Computed values

| formula | symmetry | system | theory | remark | mode frequency (harmonic) [cm^-1] |
|---|---|---|---|---|---|
| alpha-quartz SiO₂ | #154 | C-C pair (C(Si)–C(O)), charge +2, C1 symmetry, local vibrational mode: the 3rd highest of 4 | RPBE at r2SCAN's lattice | its lab check passed, but had no case like this | 1403 |